Simulation summary

monoclinic perovskite MnBiO3 (C2/c, No. 15) / PBE0 / spin moment of Mn: 3.34 μB [measured: MnBiO3 (monoclinic perovskite, C2): ordered moment 3.2 μB (for Mn, 20 K, neutron powder diffraction)]